Computed values

With r2SCAN+SOC, we obtain for TiCuAl (space group P4/nmm, no. 129) a DOS within ~0.2 eV of EF of 0.608 states/eV per atom.
With SCAN, we obtain for PtSi2 (space group Fm-3m, no. 225) a DOS within ~0.2 eV of EF of 0.230 states/eV per atom.
Calculations on Mg2NiPd (space group Fm-3m) with GGA-PBEsol yield a DOS within ~0.2 eV of EF of 0.520 states/eV per atom, an avg. Fermi velocity vF of 5.750 10⁵ m/s, an isotropically averaged Drude plasma energy of 6.581 eV and a ρ0λ averaged over transport directions of 7.995 10⁻¹⁶ Ω m².
With LAK, we obtain for VCr3 (space group Fm-3m, no. 225) a DOS within ~0.2 eV of EF of 0.522 states/eV per atom and an avg. Fermi velocity vF of 5.257 10⁵ m/s.
With r²SCAN, we obtain for Co4Si (space group I4/m, no. 87) (uniaxial [001] strain of -0.5%) a DOS within ~0.2 eV of EF of 0.725 states/eV per atom, a spin polarisation in the vicinity of the Fermi level of -53.00 %, a largest atomic spin magnetic moment of 1.671 μB, an E_strain of 0.163 meV/atom and a uniaxial stress σ (positive in tension) of -0.775 GPa.
Calculations on LiRuBr6 (space group R-3, no. 148) with MS2 (remark: not the ground state) yield a DOS within ~0.2 eV of EF of 0.232 states/eV per atom, a spin polarisation in the vicinity of the Fermi level of -54.36 % and a largest atomic spin magnetic moment of 1.641 μB.
Calculations on Ag2CuAl3 (space group P3m1) with DFT-LDA yield a DOS within ~0.2 eV of EF of 0.284 states/eV per atom.
With r2SCAN+SOC, we obtain for Ti4TaV3Mn2 (space group Amm2, no. 38) (uniaxially strained by +3% along [100], zero transverse strain) a DOS within ~0.2 eV of EF of 1.243 states/eV per atom, an E_strain of 9.653 meV/atom and a uniaxial stress σ (positive in tension) of 6.850 GPa.
Calculations on ZrGe5O3 (space group P31m, no. 157) with HSE yield a DOS within ~0.2 eV of EF of 0.328 states/eV per atom.
With r²SCAN, we obtain for BaFeRhP2 (space group I-4m2, no. 119) a DOS within ~0.2 eV of EF of 0.363 states/eV per atom.
Calculations on CoCu2 (space group P-62m) (on the lattice of CoAl2) with r²SCAN yield a DOS within ~0.2 eV of EF of 1.005 states/eV per atom, a spin polarisation in the vicinity of the Fermi level of -71.11 % and a largest atomic spin magnetic moment of 1.976 μB.
Calculations on MgPt5P (space group P4/mmm, no. 123) with HSEsol yield a DOS within ~0.2 eV of EF of 0.309 states/eV per atom.
Calculations on SnSi2CGe2 (space group I-4m2) with DFT-LDA (remark: doubtful) yield a DOS within ~0.2 eV of EF of 0.348 states/eV per atom.
Calculations on HfCr2N (space group P4/nmm, no. 129) with optB88-vdW yield a DOS within ~0.2 eV of EF of 0.545 states/eV per atom.
Calculations on Pd2NiSn (space group Fm-3m, no. 225) with DFT-LDA yield a DOS within ~0.2 eV of EF of 0.578 states/eV per atom and an avg. Fermi velocity vF of 5.974 10⁵ m/s.
With GGA-PBEsol, we obtain for CoSi (space group Pnma, no. 62) (uniaxially strained by +1% along [010], zero transverse strain) a DOS within ~0.2 eV of EF of 0.604 states/eV per atom, an E_strain of 0.720 meV/atom and a uniaxial stress σ (positive in tension) of 2.023 GPa.
With HSE, we obtain for BaCaZn (space group I4mm, no. 107) a DOS within ~0.2 eV of EF of 0.840 states/eV per atom and an avg. Fermi velocity vF of 3.667 10⁵ m/s.
Calculations on YCuAu2 (space group P4/mmm, no. 123) with WC+SOC yield a DOS within ~0.2 eV of EF of 0.572 states/eV per atom and an avg. Fermi velocity vF of 5.635 10⁵ m/s.
Calculations on α-Sn (space group Fd-3m) with HSE12s yield a DOS within ~0.2 eV of EF of 0.011 states/eV per atom.
Calculations on Al3BN2P2 (space group P3m1, no. 156) with GGA-PBEsol yield a DOS within ~0.2 eV of EF of 0.075 states/eV per atom, a GH of 72.67 GPa, an E_VRH of 185.6 GPa, a single-crystal elastic constant C11 of 241.4 GPa, a single-crystal elastic constant C12 of 78.51 GPa and a single-crystal elastic constant C13 of 74.97 GPa.
With TPSS, we obtain for RhPt2Mg3 (space group P4/mmm) a DOS within ~0.2 eV of EF of 0.260 states/eV per atom.
With HSE03, we obtain for perovskite Ti3AlC (+2.4% isotropic strain within the (001) plane) a DOS within ~0.2 eV of EF of 0.544 states/eV per atom, an E_strain of 19.17 meV/atom and a mean biaxial stress (tension positive) of 8.287 GPa.
With GGA-PBEsol, we obtain for Hf2PtAl3 (space group Cmmm, no. 65) a DOS within ~0.2 eV of EF of 0.527 states/eV per atom, a GH of 76.20 GPa, an E_VRH of 193.3 GPa, a ν_VRH of 0.268, a polycrystalline longitudinal sound velocity of 4.821 km s⁻¹ and a shear sound speed (polycrystalline) of 2.714 km s⁻¹.
With HSE, we obtain for TaNbCu3Al3 (space group P4mm) a DOS within ~0.2 eV of EF of 0.346 states/eV per atom.